Calculated properties

trigonal HfNiCuAl in P-3m1; r²SCAN; cell volume per atom 14.6 Å^3/atom